Computed values

compound	system	method	remark	energy of the transition state relative to the neutral site alone and NH3 in the gas [eV]
a regular As-As bond near the interface of Al2O3 on As-terminated In0.5Ga0.5As(001)	1.2 Å into the In0.5Ga0.5As from interface 1, the upper As-terminated (001) face of In0.5Ga0.5As against Al2O3, total charge 0, reaction: among the atoms of As-As + NH3, a step that breaks As-Al, O-Al and N-H and forms As-H	HSE06	one path at one site in one model; a more direct path may be much lower; not checked against measurements	1.20
regular silicon-silicon bond near the interface of SiO2 with (001) silicon (structural model 2)	1.9 Å into the Si from interface 1, total charge 0, reaction: Si-Si + NH3 → Si-NH2 + H-Si	RPBE	one path at one site in one model; an end point may not be fully relaxed; more than one step, with one saddle converged; not checked against measurements	2.68